Crystal, Symmetry, Method, Formation enthalpy [eV per atom]
LaBS3, C2/m, PET-OMAD-S (machine-learned potential), -1.18
ZnZr2Mg2, I4/mmm, WC, -0.12